Simulation summary

Formula & Space group & Case & Method & Remark & Result \\
\hline
zincblende SiC & - & O$_{C}$ center, net magnetization 0 μB (q = +2), 1 μB (q = +1) & DD-r2SCAN & such values missed their lab check & vertical emission energy for recombination of a conduction band electron with the defect in charge state +2 0.35 eV; E$_{opt}$ (vertical), electron photoionization to the conduction band from charge +1 0.59 eV; E$_{em}$^vert (h⁺ capture, initial q = +1) 2.01 eV; vertical optical ionization energy, hole to the valence band, initial charge state +2 2.25 eV \\
antiferrodistortive SrTiO$_3$ & - & Ir$_{Ti}$ center, net magnetization 3 μB (q = +2), 2 μB (q = +1) & DFT (r2SCAN) & depends on the cell's size; may include a distortion of the host itself; such energies were too low in their lab check & vertical emission energy for recombination of a conduction band electron with the defect in charge state +2 0.68 eV; E$_{opt}$ (vertical), electron photoionization to the conduction band from charge +1 2.17 eV; E$_{em}$^vert (h⁺ capture, initial q = +1) 0.13 eV; vertical optical ionization energy, hole to the valence band, initial charge state +2 1.62 eV \\
zircon-type ZrSiO$_4$ & - & Al$_{Si}$ center, net magnetization 2 μB (q = +1), 1 μB (q = 0) & hybrid DFT (HSE06) & the same atoms are lower as another defect; such energies were too low in their lab check & vertical emission energy for recombination of a conduction band electron with the defect in charge state +1 5.24 eV; vertical optical ionization energy, hole to the valence band, initial charge state +1 1.22 eV \\
diamond cubic Si & Fd-3m & In on Si's site next to interstitial Ni, net spin 0 μB at charge +1 and 1 μB at charge 0 & HISS & a lower electronic state was found; such values missed their lab check & vertical emission energy for recombination of a conduction band electron with the defect in charge state +1 1.14 eV; vertical optical ionization energy, hole to the valence band, initial charge state +1 0.28 eV \\